Task: estimate the GGA-PBEsol result for ordered AlP$_{0.5}$As$_{0.5}$ [#166].
Answer: cell parameter a 3.607 Å, lattice parameter c 18.13 Å, crystallographic density D$_{x}$ 3.897 g/cc and mean nearest-neighbor separation 2.548 Å

Task: estimate the PBE+D3(BJ) result for SnCdCa$_{2}$F$_{8}$ [#99].
Answer: CBM effective mass 0.79 m0